Calculated properties

Crystal & Space group & Functional & Enthalpy of mixing ΔH_mix from the Fmm2 end members KCd2InSe2S2 and KMg2InSe2S2 [meV per atom] \\
\hline
KMgCdInSe2S2 & C2 & hybrid DFT (HSE06) & 0.187 \\